{"formula": "Ca2NiWO6", "sg": "P21/c", "xc": "r²SCAN+U", "elastic shear modulus [GPa]": 79.2, "elastic modulus (E) [GPa]": 204, "Poisson's ratio (μ)": 0.29, "crystallographic density Dx [g/cm³]": 6.05, "hydrostatic bulk modulus [GPa]": 160, "elastic anisotropy (universal index)": 0.08}
{"formula": "Ru4Al13", "sg": "C2/m, no. 12", "xc": "DFT (r2SCAN)", "elastic shear modulus [GPa]": 86.9, "elastic modulus (E) [GPa]": 216, "Poisson's ratio (μ)": 0.25, "crystallographic density Dx [g/cm³]": 4.81, "hydrostatic bulk modulus [GPa]": 141, "elastic anisotropy (universal index)": 0.13}
{"formula": "SnTe5", "sg": "P2/m, no. 10", "xc": "r²SCAN+rVV10", "elastic shear modulus [GPa]": 12.2, "elastic modulus (E) [GPa]": 33.1, "Poisson's ratio (μ)": 0.36, "crystallographic density Dx [g/cm³]": 6.51, "hydrostatic bulk modulus [GPa]": 38.8, "elastic anisotropy (universal index)": 12}
{"formula": "Yb(OH)2Cl", "sg": "Pnma, no. 62", "xc": "r²SCAN+rVV10", "elastic shear modulus [GPa]": 36.5, "elastic modulus (E) [GPa]": 92.0, "Poisson's ratio (μ)": 0.26, "crystallographic density Dx [g/cm³]": 5.95, "hydrostatic bulk modulus [GPa]": 60.4, "elastic anisotropy (universal index)": 0.72}
{"formula": "CaPtGa", "sg": "Pnma, no. 62", "xc": "DFT (r2SCAN)", "elastic shear modulus [GPa]": 25.6, "elastic modulus (E) [GPa]": 70.2, "Poisson's ratio (μ)": 0.37, "crystallographic density Dx [g/cm³]": 8.52, "hydrostatic bulk modulus [GPa]": 91.4, "elastic anisotropy (universal index)": 0.86}
{"formula": "Mg2In2S5", "sg": "P-3m1, no. 164", "xc": "r²SCAN+rVV10", "elastic shear modulus [GPa]": 20.0, "elastic modulus (E) [GPa]": 52.0, "Poisson's ratio (μ)": 0.30, "crystallographic density Dx [g/cm³]": 3.64, "hydrostatic bulk modulus [GPa]": 41.1, "elastic anisotropy (universal index)": 1.5}
{"formula": "C10H12S4", "sg": "P-1", "xc": "r²SCAN+rVV10", "elastic shear modulus [GPa]": 7.7, "elastic modulus (E) [GPa]": 19.4, "Poisson's ratio (μ)": 0.26, "crystallographic density Dx [g/cm³]": 1.60, "hydrostatic bulk modulus [GPa]": 12.2, "elastic anisotropy (universal index)": 4.0}
{"formula": "1T-PdSe2", "sg": "P-3m1", "xc": "r²SCAN+rVV10", "elastic shear modulus [GPa]": 27.4, "elastic modulus (E) [GPa]": 71.9, "Poisson's ratio (μ)": 0.31, "crystallographic density Dx [g/cm³]": 7.36, "hydrostatic bulk modulus [GPa]": 55.9, "elastic anisotropy (universal index)": 2.0, "experiment": "PdSe2 (distorted pyrite-type orthorhombic, Pbca): density = 6.77 g/cm³"}